{"formula": "C18H24N10O12Zn", "sg": "P-1, #2", "xc": "r²SCAN with spin–orbit coupling", "valence-band spin splitting Δv [meV]": 0.00, "spin-splitting coefficient αVB [eV Å]": 0.00, "conduction-band spin splitting [meV]": 0.00, "spin-splitting coefficient α for conduction electrons [eV Å]": 0.00}
{"formula": "Sr3CaN2Cl2", "sg": "Cm", "xc": "r²SCAN with spin–orbit coupling", "valence-band spin splitting Δv [meV]": 3, "conduction-band spin splitting [meV]": 0.00}
{"formula": "Sr3Al4O9", "sg": "P-1, #2", "xc": "r²SCAN with spin–orbit coupling", "valence-band spin splitting Δv [meV]": 0.00, "spin-splitting coefficient αVB [eV Å]": 0.00, "conduction-band spin splitting [meV]": 0.00, "spin-splitting coefficient α for conduction electrons [eV Å]": 0.00}
{"formula": "C8H12O6P2", "sg": "P21/c, #14", "xc": "r²SCAN with spin–orbit coupling", "valence-band spin splitting Δv [meV]": 0.00, "spin-splitting coefficient αVB [eV Å]": 0.00, "conduction-band spin splitting [meV]": 0.00, "spin-splitting coefficient α for conduction electrons [eV Å]": 0.00}